First-principles data

[PET-MAD-S 1.6 (machine-learned potential)] Hf5Ir (C2/m), using the Ta5Ir cell parameters: bulk elastic modulus = 203 GPa
[OFR2] Mo2Co5NiAl4 (I4/mmm): mean atomic volume = 11.7 A^3/atom